Computed values

At the r2SCAN meta-GGA level, O_i point defect near the interface of a-Al2O3 on a-In3GaZn2O8 (a-In3GaZn2O8, 2.4 Å from interface 1, neighbours 2 Ga + 1 O at q = +2, 2 Ga + 1 Zn at q = -2) (remark: one site in one model; a metastable level in HSE06; the glass itself may hold the carrier; not converged with the cell's size; its depth differs with its charge; the same calculation in HSE06 missed its lab check) shows an ε(-1/-2) − E_VBM, a-In3GaZn2O8 of 0.16 eV.

According to HISS, O_i point defect near the interface of a-HfO2 on a-In3GaZn2O8 (0.5 Å deep in amorphous In3GaZn2O8 measured from interface 2, 0 state with 1 Hf, 1 O and 2 Zn neighbours, -2 state with 2 Hf and 1 Zn neighbours) (remark: one site in one model; includes a wider rearrangement of the stack; the defect moves or rebonds away from this site; the same calculation in HSE06 missed its lab check) has an ε(0/-2) − E_VBM, a-In3GaZn2O8 of 2.12 eV.